Calculated properties

Compound; Symmetry; Case; Functional; Bulk modulus [GPa]; expt.
Ca2PdGa3Al4; P-4m2; -; PET-OMat-S (machine-learned potential); 61; -
cadmium(II) oxide; No. 225; -; r²SCAN+D3(BJ); 154; bulk modulus 140 GPa
Sc5BiSiSe3S2; Cm; -; PET-OMat-S (machine-learned potential); 62; -
Fe2Co3Pt2Ni; Pmm2; -; EAM (force field); 225; -
PbPt10Ge; No. 47; on the lattice of Pt10SnPb; DFT-PBEsol; 208; -
BaLi2O2; I41/amd; -; WC; 65; -
Pd3Ni3V2; No. 69; on the lattice of V2Pd3Au3; MACE-MPA-0 (machine-learned potential); 50; -
titanium monoantimonide; No. 198; -; DFT-r2SCAN; 111; -
La4SnAsTe2; P2/m; -; DFT-r2SCAN; 56; -
Al2PSb; No. 156; on the lattice of Ga2PSb; PET-MAD-S 1.6 (machine-learned potential); 67; -
RbSeO2F; P21/m; -; SevenNet-0 (machine-learned potential); 10; -
Z-phase CrTaN; -; -; DFT-r2SCAN; 320; -
CaPbTe2; P4/mmm; -; SG4; 44; -
In3Ni2Co2Hf; No. 115; -; MACE-MPA-0 (machine-learned potential); 133; -
CdIn6Eu2; No. 164; -; MACE-MPA-0 (machine-learned potential); 38; -
FePd8Cu2; C2/m; -; DFT-PBEsol; 195; -
Ru3Ir3W2; No. 164; on the lattice of Nb2Ir3Ru3; DFT-r2SCAN; 310; -
Pd3FePt4; P4/mmm; on the lattice of Mn3FePt4; PET-OMat-S (machine-learned potential); 115; -
Co4FeMn3; No. 123; -; rVV10; 194; -
HfMg4GeO8; No. 12; -; SevenNet-l3i5 (machine-learned potential); 136; -
In4NPAs2; No. 156; -; GFN1-xTB (tight binding); 57; -
Rh2MnSi; No. 225; -; DFT-r2SCAN; 228; -
ZnAuY2; No. 225; -; DFT-PBEsol; 82; -
SnHg3S4; No. 221; -; PET-MAD-S 1.6 (machine-learned potential); 69; -